Computed values

RbNaTcBr6 (P-31c) by r²SCAN+rVV10 -> hole effective mass mh* in the (001) plane 12 mₑ, mh* (∥ c) 21 mₑ
LiLa2Rh4As3 (P-4m2) by r²SCAN -> Vzz(Li) 0.08 ×10²¹ V/m², EFG asymmetry parameter η at the Li site 0.00, Li quadrupolar coupling constant CQ (absolute value) 0.074 MHz, highest-frequency Li NQR line 0.037 MHz, Vzz(La) -5.56 ×10²¹ V/m², EFG asymmetry parameter η at the La site 0.12
Na2Ga2O2SeS (Pm) by r²SCAN shifted to the HSE06 gap -> photon energy hν at the 1 per micron onset of direct absorption 3.62 eV, calculated E_onset − Eg 0.11 eV, photon energy hν at the 10 per micron onset of direct absorption 4.48 eV, direct-transition absorption coefficient α(589 nm) 0.00 per μm, maximum theoretical PV efficiency for a 0.5-micrometer-thick absorber (direct absorption only) 0.8 %
LaMgRh (Pnma) by r²SCAN -> bulk modulus B 71 GPa
Li4Cu3CrO8 (R-3m) by r²SCAN+U -> ΔHf -1.55 eV atom⁻¹
HfZr2Se6 (P-3m1) by r²SCAN+rVV10 -> calculated minimum direct energy gap 1.35 eV, calculated SOC-corrected band gap 0.48 eV
HgCd7Te8 (F-43m) by r²SCAN+rVV10 -> bandgap pressure coefficient αP 63.8 meV/GPa, calculated band gap volume deformation potential -2.73 eV, K 42.8 GPa
Li4CoSiO6 (C2) by r²SCAN+U -> valence band edge splitting ΔEv between spin channels 0.13 eV, absolute difference between majority- and minority-spin CBM energies 0.31 eV
C12H12Cl3FN4O3S (P1) by r²SCAN+rVV10 -> shortest C–Cl bond length 1.72 angstrom
Y2NiRhO6 (C2/m) by r²SCAN+U -> ΔHf -2.48 eV atom⁻¹
Ag2CrF8 (P-1) by r²SCAN -> bandgap pressure coefficient αP 19.6 meV/GPa, calculated band gap volume deformation potential -1.18 eV, calculated direct-gap volume deformation potential aV -1.28 eV, relative change in magnetic moment per unit volumetric strain, (dM/M)/(dV/V) -0.36, K 60.1 GPa
C28H32N2Si2 (P-1) by r²SCAN+rVV10 -> C45 -3.9 GPa, C46 5.5 GPa, C56 -3.4 GPa